DFT results

Calculations on the (010) facet of yttrium copper oxide (YCuO3) (Pbcm) (12.1 Å film) with PBEsol yield a CBM depth below vacuum of 4.95 eV.
With r2SCAN, we obtain for the (11-20) facet of potassium rhodium telluride (KRhTe2) (R3m) (10.2 Å film) a CBM depth below vacuum of 3.52 eV.
With GAM, we obtain for the (010) facet of sodium lithium tungsten oxide (Na3LiWO5) (P-1) (11.4 Å film) a CBM depth below vacuum of 1.37 eV.
Calculations on the (11-20) facet of TlMnAsI6 (P312) (3.7 Å film) with r2SCAN yield a CBM depth below vacuum of 4.30 eV.
With revTPSS, we obtain for the (110) surface of RbK2H2F (I4/mmm) (11.2 Å film) a CBM depth below vacuum of 0.57 eV.
Calculations on the (100) facet of alpha-Na2UO4 (8.5 Å film) with HISS+SOC (remark: doubtful: the k-points may have missed a band edge, or a crossing of bands) yield a CBM depth below vacuum of 2.97 eV.
With LDA, we obtain for a 2D slab of ZrSHCl (R3m) (2 layers) (remark: doubtful) a CBM depth below vacuum of 6.15 eV.
With TPSS, we obtain for the (100) facet of MgCd2SSe2 (Immm) (7.8 Å film) a CBM depth below vacuum of 4.56 eV.
With r2SCAN, we obtain for the (110) facet of magnesium vanadium oxide (MgVO3) (Cmcm) (14.0 Å film) a CBM depth below vacuum of 3.11 eV.
Calculations on a 2D slab of Sn4PtS8Se2 (Cm) (2 layers) with r2SCAN+D3(BJ)-ATM (remark: doubtful: the reference from which the result counts may be unsound) yield a CBM depth below vacuum of 4.92 eV.
Calculations on the (010) facet of Ag2GeSiS4 (Pmn21) (12.8 Å film) with LDA yield a CBM depth below vacuum of 4.07 eV.
Experimentally, SiO2 (amorphous) has an electron affinity of 0.9 eV (300 K, approximate). With SCAN, we obtain for the (001) surface of α-cristobalite SiO2 (P41212) (7.0 Å film) a CBM depth below vacuum of 4.23 eV.